First-principles data

1. rhombohedral MgZn4InAlO8 (R3m, No. 160): r²SCAN B_0 160 GPa
2. beta-K2SO4-type dibarium silicate: r²SCAN B_0 80 GPa
3. Mn2Ni8Ga3Al2Si (P4mm): r²SCAN B_0 176 GPa
4. Ca2Y3Te4F2 (P-3m1): r2SCAN+rVV10 B_0 61 GPa
5. cubic Cu4CdZnO8 (F-43m, No. 216): r²SCAN B_0 174 GPa
6. monoclinic CuAlTeS (Cc, No. 9): r²SCAN B_0 69 GPa
7. V2Au3N (P-3m1): PBEsol B_0 200 GPa
8. cubic ZrRuSe (F-43m, No. 216): r2SCAN+rVV10 B_0 159 GPa
9. monoclinic Nd2AlTiO5N (P21/m, No. 11): r2SCAN+rVV10 B_0 211 GPa
10. tetragonal AlSi2 (I41/amd, No. 141): r²SCAN B_0 73 GPa
11. monoclinic BeGe4O9 (P21/m, No. 11): r²SCAN B_0 222 GPa
12. rhombohedral Lu3YC3 (R3c, No. 161): r²SCAN B_0 96 GPa
13. cubic Ba4Cu4Sn19 (I-43m, No. 217): r2SCAN+rVV10 B_0 51 GPa
14. trigonal KZr2Ni2Bi3 (P-3m1, No. 164): r²SCAN B_0 48 GPa
15. cubic KPo4Te3 (Pm-3m, No. 221): PBEsol B_0 46 GPa
16. orthorhombic Ca3(BO3)2 (tricalcium borate) (Pnnm, No. 58): r²SCAN B_0 102 GPa